First-principles data

compound; case; theory; remark; result
amorphous In-Ga oxide (In:Ga = 1:2); "O atom (bonded to 3 Ga; 3.42 Å from the defect) at interstitial H (charge -1; as H on metal; nearest metals Ga at 1.5 Å, Ga at 2.1 Å, In at 2.8 Å, Ga at 2.8 Å and In at 2.9 Å)"; r2SCAN; "not checked against measurements; a learned potential made the glass; usually not the lowest form at this charge; without the cell's charged background, about 0.2 eV higher per unit of positive charge; with the core hole its sign may differ"; "initial-state O 1s core-level shift (CLS) from the mean O binding energy in the defect-free film -0.26 eV; initial-state contribution to the O 1s binding energy shift, referenced to the same atom with no defect present -0.08 eV"
V_O near the a-HfO2/a-In3GaZn2O8 interface; at a depth of 2.9 Å in amorphous In3GaZn2O8 from interface 1, with 2 Ga and 2 In nearest neighbors; HISS; "one site in one model; includes a wider rearrangement of the stack; not converged with the cell's size; a charge may be bound only by the small cell; a lower structure may be missing; the same calculation in HSE06 missed its lab check"; effective Hubbard correlation energy U of the defect at charge +1 -0.42 eV